Calculated properties

* Mg2Zr3TiC2 (space group P3m1): DFT-r2SCAN formation energy -0.51 eV/atom
* K2MnO4 (space group Pnma): r²SCAN+U formation energy -1.69 eV/atom [experiment: formation enthalpy -1180 kJ/mol (orthorhombic)]
* CdUO4 (space group Cmmm): DFT-r2SCAN formation energy -2.66 eV/atom
* Ti2Co3Sn2 (space group R3m): DFT-r2SCAN formation energy -0.35 eV/atom